Computed values

orthorhombic FeTeSe (Pmn2$_{1}$, no. 31) (+1.5% strain applied along the [010] axis) was studied in PBEsol, where its lattice constant a equals 3.683 Å, its lattice constant b equals 5.018 Å, its length of lattice vector c equals 5.927 Å, its D$_{calc}$ equals 7.955 g/cm³, its average nearest-neighbour interatomic distance equals 2.415 Å and its minimum distance from Fe to its nearest neighbors equals 2.383 Å. Ni3Pd (Cmmm) (at 8 GPa) was studied in PBE, where its lattice constant a equals 2.633 Å, its lattice constant b equals 4.291 Å, its length of lattice vector c equals 8.392 Å, its D$_{calc}$ equals 9.894 g/cm³, its average nearest-neighbour interatomic distance equals 2.415 Å and its minimum distance from Ni to its nearest neighbors equals 2.381 Å. Within rev-vdW-DF2, monoclinic Ge$_{2}$BiSb$_{3}$Te$_{8}$ (Pm, no. 6) is found to have a lattice constant a of 7.457 Å, a lattice constant b of 4.294 Å, a length of lattice vector c of 14.04 Å, a D$_{calc}$ of 6.534 g/cm³, an average nearest-neighbour interatomic distance of 2.984 Å and a β (conventional cell) of 100.3 degrees. Within PBEsol, tetragonal SnNbSr$_{2}$O$_{6}$ (P4/mmm, no. 123) (6 GPa) is found to have a lattice constant a of 5.670 Å, a length of lattice vector c of 3.994 Å, a D$_{calc}$ of 6.245 g/cm³, an average nearest-neighbour interatomic distance of 2.165 Å and a mean Nb-site bond distance (CN = 6) of 1.999 Å. orthorhombic WTiO$_{5}$ (Pmc2$_{1}$, no. 26) was studied in PBEsol, where its lattice constant a equals 3.448 Å, its lattice constant b equals 5.476 Å, its length of lattice vector c equals 11.84 Å, its D$_{calc}$ equals 4.632 g/cm³ and its average nearest-neighbour interatomic distance equals 1.810 Å. Within PBEsol, tetragonal TiZrLi$_{4}$Si$_{2}$O$_{10}$ (P4mm, no. 99) (under biaxial strain of +2.4% in the (001) plane) is found to have a lattice constant a of 6.748 Å, a length of lattice vector c of 4.216 Å, a D$_{calc}$ of 3.312 g/cm³, an average nearest-neighbour interatomic distance of 1.778 Å, a minimum distance from Ti to its nearest neighbors of 1.708 Å and a maximum first-shell Ti–neighbour separation r$_{max}$ of 1.708 Å. Within PBEsol, orthorhombic NbTaO$_{5}$ (Pmn2$_{1}$, no. 31) is found to have a lattice constant a of 3.834 Å, a lattice constant b of 3.901 Å, a length of lattice vector c of 12.96 Å, a D$_{calc}$ of 6.066 g/cm³, an average nearest-neighbour interatomic distance of 1.885 Å and a minimum distance from O to its nearest neighbors of 1.802 Å. Within PBE, Ga3P2As (Imm2) (-1.2% uniaxial strain along [001]) is found to have a lattice constant a of 3.963 Å, a lattice constant b of 11.89 Å, a length of lattice vector c of 5.515 Å, a D$_{calc}$ of 4.424 g/cm³, an average nearest-neighbour interatomic distance of 2.394 Å and a minimum distance from P to its nearest neighbors of 2.381 Å.